First-principles data

Compound & Symmetry & Case & Method & Substitutional energy [eV] \\
\hline
CrTiN2 & R-3m & W substituting for Ti, 1 in 7 & PBEsol & 3.66 \\